According to ωB97X-D3(BJ), the gas-phase ligand exchange Mo(CH2CHCH2)Cp(CO)2 + TiCl4 → MoCpCl(CO)2 + Ti(CH2CHCH2)Cl3 has a transition-state entropy at 298 K and 1 bar (relative to the separated reactants, singlet path, step 2 of 2) of -165.5 J/(mol K) and a zero-point contribution to the transition-state enthalpy (relative to the separated reactants, singlet path, step 2 of 2) of -3.2 kJ/mol. According to PBEsol on r2SCAN geometries, the recoil ejection of Br from the surface of aminated monoclinic HfO2(001), with 3.8 bridging NH2 and 3.8 bridging OH per nm², then modified (NH2 replaced by Br: 2.8 per nm²) (kick along the outward normal to the Br atom, which has 2 Br-Hf bonds to the surface and lies 0.15 Å below the highest atom, 1.06 nm² cell at 0 K) (remark: not checked against measurements) has a frozen-atom removal energy (to take neutral Br far away with every atom frozen) of 5.00 eV. At the LAK with a full core hole on r2SCAN geometries level, an O atom (neighbours Ga at 1.82 Å (which has 4 O), Ga at 1.83 Å (4 O), Zn at 1.96 Å (4 O)) in amorphous Ga-Zn-O with Ga:Zn = 1:1 (defect-free quenched configuration #3, spectral broadening 1 eV, measured ZnO peak used as the energy calibration standard) (remark: not checked against measurements; a learned potential made the glass) shows a peak cross-section of the O K-edge absorption (1st of 2 peaks) of 1.23 Mb and a peak cross-section of the O K-edge absorption (2nd of 2 peaks) of 0.95 Mb. According to rev-vdW-DF2, SiH2I2* → SiH2I* + I* on Si-terminated tetragonal MoSi2(112) with 5.6 I/nm² preadsorbed (A = 1.24 nm²) (remark: this method missed its lab check on clean surfaces' barriers; the barrier may be far too high, as the path may not begin at the reactant's lowest pose; the surface itself rearranges; the layer rearranges into a higher form than its reference, and a lower one may exist; the search may have missed a lower arrangement of the layer; it binds differently on the clean surface) has an energy of the transition state less that on the clean surface, both relative to the gas of 1.22 eV. At the transition-state theory on HSE06-D3(BJ)//r2SCAN+rVV10 level, the reaction O-Co(iPr-amd)* + NH3 → O-Co(NH2)* + HiPr-amd (co-reactant's ligand exchange; following O-H* + Co(iPr-amd)2 → O-Co(iPr-amd)* + HiPr-amd; the grafted Co is bonded to one O and one OH of the surface; iPr-amd = N,N'-diisopropylacetamidinato) on silanol-terminated SiO2(101) in the α-cristobalite structure, αOH = 4.9 OH/nm² (single silanols only) (surface supercell of 1.63 nm²) (remark: r2SCAN+rVV10 missed its lab check on barriers; a barrierless path may exist; the products lie above the transition state; the reference surface isn't in its lowest form; the reference surface relaxed to a lower form) shows a log10 of the rate of crossing the barrier in s⁻¹ (from the gas at 1 Torr, per free site, 200 °C) of 5.0, a log10 of the rate of crossing the barrier in s⁻¹ (from the gas at 1 Torr, per free site, 300 °C) of 4.5, a log10 of the rate of crossing the barrier in s⁻¹ (from the gas at 1 Torr, per free site, 400 °C) of 4.1, a log10 of the rate constant of crossing the barrier in s⁻¹ (from the adsorbed state, 100 °C) of 4.7, a log10 of the rate constant of crossing the barrier in s⁻¹ (from the adsorbed state, 200 °C) of 6.3 and a log10 of the rate constant of crossing the barrier in s⁻¹ (from the adsorbed state, 300 °C) of 7.4. At the G0W0@ωB97X-D3(BJ)//ωB97X-D3(BJ) level, gaseous WOCl2 (name: dichlorooxotungsten) (remark: not checked against measurements; a ground state's spin is unsure) shows a binding energy of occupied level 13 (counted from the highest, with levels of like energy grouped) of 25.1 eV and a binding energy of occupied level 14 (counted from the highest, with levels of like energy grouped) of 29.1 eV. At the r2SCAN with HSE06 band edges level, interstitial Mn (Mn_i) in cubic SrTiO3 (remark: a lower state may be missing) shows a zero phonon line (hole capture at charge +2) of 2.30 eV, a relaxation energy (hole capture at charge +2) of 0.46 eV, a mean phonon energy (hole capture at charge +2) of 76 meV, a lower bound on the Huang Rhys factor (hole capture at charge +2) of 6.1, a classical barrier to nonradiative capture (hole capture at charge +2) of 1.85 eV and an emission width at 300 K (hole capture at charge +2) of 0.46 eV. At the optB88-vdW//rev-vdW-DF2 level, the reaction Ni(CH2CHCH2)(Cp)* + H* → Ni(CH2CHCH2)* + CpH* on Ni/Si-terminated NiSi(010) (axes b < a < c) (remark: the same calculation in rev-vdW-DF2 missed its lab check; the saddle is only one stage's, and another may be higher; DFT didn't follow the whole path) shows an activation barrier from the separately adsorbed reactants of 0.90 eV. At the PBE0-D3(BJ)/SMD//B3LYP-D4 level, the cleavage of the Mo-N bond by aqueous F⁻ in the MoO2(OH)-NHMoO2OH cluster model of an oxidized Mo nitride surface (3 additional explicit water molecules, 1 M etchant, pathway in which the metal first binds the incoming group) (remark: this method missed its lab check; includes the metal's uptake of water; the metal may hold too few waters; forms with a further bridge, which can be much lower, were left out) shows a Gibbs energy of the reactant complex relative to the separated reactants (25 °C) of -13.0 kJ/mol, a Gibbs energy of the first transition state relative to the separated reactants (Mo-F forms and H transfer, 25 °C) of -9.3 kJ/mol, a Gibbs energy of the intermediate relative to the separated reactants (with the bond whole and a new group other than water on the metal, 25 °C) of -43.4 kJ/mol, a Gibbs energy of the second transition state relative to the separated reactants (Mo-N breaks, 25 °C) of -35.0 kJ/mol and a Gibbs energy of the product complex relative to the separated reactants (25 °C) of -76.8 kJ/mol. According to r2SCAN+rVV10, the reaction N2H4 → NHNH2* + H* (dissociative adsorption) on bare rutile TiO2(110) (1.15 nm² cell) (remark: sensitive to the slab's thickness) has a Bader charge of the reacting Ti atom at the transition state of 2.34 e, a Bader charge of the reacting O atom at the transition state of -1.20 e, a Bader charge of the reacting N atom at the transition state of -0.83 e and a Bader charge of the reacting H atom at the transition state of 0.58 e. According to DFT-LDA, silicon-doped Hf0.75Zr0.25O2 in the polar Pca2_1 phase, Si on 6.25% of cation sites (fully relaxed (zero stress), one Hf23Zr7Si2O64 SQS realization, single ferroelectric domain, Voigt axes 1 ∥ long lattice vector and 3 ∥ P counted from fluorite) (remark: not checked against measurements) has an elastic constant C11 of 343 GPa, an elastic constant C22 of 387 GPa, an elastic constant C33 of 387 GPa, an elastic constant C23 of 141 GPa, an elastic constant C13 of 111 GPa and an elastic constant C12 of 139 GPa. At the DFT (PBEsol) level, a periodically ordered alloy containing 1 Se_Cu per 16 Cu lattice sites in Cu [Fm-3m] (neutral Cu15Se cell of space group Im-3m, uniaxial tension along [110], other stress components relaxed) shows a true tensile stress (at 10% tensile strain) of 4.30 GPa.